DFT-r2SCAN run on CaNiGa₂(110) surface in Cmcm, slab thickness = 3.7 Å finished: surface energy = 1.13 J/m2
HSE06+D3(BJ) run on Sb₂SSeTe in P1, neutral Se-site vacancy (site 1 of 3), supercell size: 30 atoms finished: calculated width of the largest electronic gap close to EF = 0.948 eV, calculated E_LUMO − E_HOMO = 0.948 eV
DFT-r2SCAN run on MgScPtCu in F-43m, neutral Cu vacancy, 32-atom cell finished: mean outward displacement of first-shell atoms from the defect site = -0.032 Å, largest atomic shift in the host crystal = 0.071 Å
DFT-r2SCAN run on CoAgCu₄ in P4mm finished: calculated band-gap energy = 0.00 eV
r2SCAN+rVV10 run on CoTeBr in C2/m, neutral antisite Co on the Te sublattice, 36-atom host supercell, chemical potentials taken from the elemental phases (remark: doubtful) finished: formation energy E_f = 2.84 eV
HSEsol run on Y2ScN3 in P-3m1 finished: calculated direct gap Eg,dir = 1.550 eV
DFT-PBEsol run on C49 ZrSi₂(100) surface, slab thickness = 7.3 Å finished: vacuum work function = 4.49 eV; vs experiment: ZrSi2 (Cmcm): work function 3.9 eV
DFT-r2SCAN run on Sc₃Zr₂N₄(101̄1) surface in R3̄m, slab thickness = 11.0 Å finished: surface energy = 2.68 J/m2
vdW-DF-cx run on Fe₂CoPd₃ in P4/mmm finished: density of electronic states g(E) within roughly 0.2 eV on either side of the Fermi level = 0.988 states/eV per atom, spin polarization near the Fermi level = -73.91 %, maximum spin magnetic moment on a single atom = 2.936 μB
r2SCAN+D3(BJ)-ATM run on CdTiTeO₆(112̄0) surface in P312, slab thickness = 7.7 Å finished: E_vac − E_VBM = 7.68 eV
DFT-HSE06 run on YAlCO(112̄0) surface in P6₃mc, slab thickness = 3.4 Å finished: surface energy = 1.42 J/m2
DFT-r2SCAN run on LaYMg₄Cd₂ in P4/mmm finished: density of electronic states g(E) within roughly 0.4 eV on either side of the Fermi level = 0.399 states/eV per atom, G_Hill = 28.13 GPa, modulus of elasticity (Hill average) = 69.90 GPa, elastic constant C11 = 88.12 GPa, elastic constant C12 = 16.75 GPa, elastic constant C13 = 31.61 GPa